| crystal | case | method | remark | result |
|---|---|---|---|---|
| polar orthorhombic ZrO<sub>2</sub> with Ce substituting for 6.25% of the cations | (111) film, 0% biaxial strain, Zr<sub>30</sub>Ce<sub>2</sub>O<sub>64</sub> SQS cell, homogeneous polarization switching via the tetragonal phase | r2SCAN+rVV10 | this method missed its lab check; real films switch at far lower fields | intrinsic coercive field from the maximum slope of the switching path, forward 8.7 MV/cm; E<sub>c</sub>,int from the path's maximum slope, backward direction 8.6 MV/cm |
| low-cristobalite SiO<sub>2</sub>(101) with 4.9 single silanol groups per square nanometre | reaction O-H* + SiMe3(OMe) + H2O → O-SiMe3* + MeOH + H2O (first ligand exchange), 1.63 nm² simulation cell | ωB97M-V//r2SCAN+rVV10 with a CCSD(T) cluster correction | not checked against measurements | coadsorption energy E<sub>co</sub>-ads of both molecules before they react, negative if bound -1.50 eV; E(separated products) − E(separated reactants) -0.43 eV; reaction energy to the adsorbed product state, referenced to the separated reactants, before desorption -1.48 eV; total E<sub>des</sub> of the two product gases 1.05 eV |